ωB97M-V//PBE0-D3(BJ) run on gas-phase reaction ZnH(OtBu) → ZnH(OH) + Me2C=CH2 (remark: not checked against measurements) finished: ΔH_298K for the reaction = 55.9 kJ mol⁻¹, ΔG_rxn at 298 K and 1 bar = 6 kJ mol⁻¹, ΔG_rxn at 500 K and 1 bar = -29 kJ mol⁻¹, ΔG_rxn at 700 K and 1 bar = -64 kJ mol⁻¹
HISS + one-dimensional multiphonon theory with HSE06 coupling run on wurtzite GaN in P6₃mc, No. 186, Mn substituting for Ga, net magnetization 4 μB (q = 0), 5 μB (q = -1) (remark: other routes probably dominate; such values missed their lab check badly, and real capture can be far faster) finished: hole capture cross-section σp at room temperature via direct multiphonon emission, defect charge q = -1 before capture = 2.1e-19 cm²